First-principles data

| Crystal | Case | Functional | Remark | Ideal tensile strength (the highest normal stress) [GPa] |
|---|---|---|---|---|
| perfect crystal of fcc Cu | uniaxially strained normal to (551) at 0 K, clamped laterally, no shear deformation, smallest cell, slip suppressed by construction | DFT-PBEsol | not checked against measurements | 23.0 |